DFT results

r2SCAN gives Ru2Ni [P-3m1, No. 164] (+2.4% biaxial strain in the (0001) plane) a lattice strain perpendicular to the (0001) planes of -1.220 %.

r2SCAN gives TiMo2Si2C5 [R3m, No. 160] (+1% biaxial strain in the (0001) plane) a lattice strain perpendicular to the (0001) planes of -0.669 %.

r2SCAN+rVV10 predicts that Mo2SSeTe2 [R3m, No. 160] (+2.4% biaxial strain in the (0001) plane) has a lattice strain perpendicular to the (0001) planes of -1.564 %.

r2SCAN gives Ni2SnSb [P-6m2, No. 187] (+1.2% biaxial strain in the (0001) plane) a lattice strain perpendicular to the (0001) planes of -1.043 %.

r2SCAN predicts that CuPt-ordered GaAlAs2 (+0.75% biaxial strain in the (0001) plane) has a lattice strain perpendicular to the (0001) planes of -0.343 %.

r2SCAN+D3(BJ) predicts that VSn2S3Se3 [R3, No. 146] (+1.2% biaxial strain in the (0001) plane) has a lattice strain perpendicular to the (0001) planes of -1.132 %.

r2SCAN gives InAl3P2As2 [R3m] (+1% biaxial strain in the (0001) plane) a lattice strain perpendicular to the (0001) planes of -0.505 %.

r2SCAN+D3(BJ) gives 4Hb-tantalum disulphide [P6_3/mmc, No. 194] (+0.5% biaxial strain in the (0001) plane) a lattice strain perpendicular to the (0001) planes of -0.210 %.